Calculated properties

Crystal & Symmetry & System & Method & Remark & Result & expt. \\
\hline
SnHfSr2O6 & P4/mmm & at 12 gigapascals & PET-MAD-S 1.6 (machine-learned potential) & - & average volume per atom 13 Å3/atom & - \\
V3CaBa2O9 & C2/m & - & PBE+U & - & formation energy per atom -2.8 eV/atom & - \\
ordered Ga0.25Al0.75N & P3m1 & - & LAK & - & average volume per atom 11 Å3/atom & - \\
Au3Rb3Sb2 & R-3m & -1.5% [0001] uniaxial strain & DFT (PBE) & - & harmonic mean of the directional hole effective masses 0.461 m₀; strain energy per atom 0.709 meV/atom; uniaxial stress (tension positive) -0.429 GPa & - \\
matlockite-type BaFCl & - & - & PET-OMat-S (machine-learned potential) & without LO-TO splitting & highest phonon wavenumber at q = 0 (without LO–TO splitting) 270 cm-1 & - \\
In & I4/mmm & biaxially strained by -1.5% in the (001) plane & DFT (PBE) & - & density of states within about 0.2 eV of the Fermi energy 0.479 states/eV per atom; mean magnitude of the group velocity on the Fermi surface 13.95 10⁵ m/s & - \\
Sn2PbCaO6 & P4/mmm & - & DFT (PBEsol) & - & unit-cell parameter a 4.046 Å; unit-cell parameter c 8.095 Å; D_calc 7.276 g/cm^3; mean nearest-neighbour distance 2.183 Å; distance from calcium to the closest atom in its first coordination shell 2.811 Å; maximum first-shell bond length around calcium 2.861 Å & - \\
hcp Co & - & - & PET-OMat-S (machine-learned potential) & - & second-order elastic constant C44 80.29 GPa; Hill-averaged Poisson ratio 0.244; longitudinal wave speed cL in a polycrystal 5.505 km s⁻¹; transverse elastic wave velocity in the polycrystal 3.206 km s⁻¹; Debye temperature derived from elastic moduli 479.1 K & C44 = 78.3 GPa (hexagonal, single crystal, 293 K), Poisson's ratio = 0.31 (hexagonal), longitudinal speed of sound = 5798 m/s, or 5.798 km/s (hcp, polycrystal), transverse speed of sound = 3.04 km/s, Debye temperature = 445 K (hcp) \\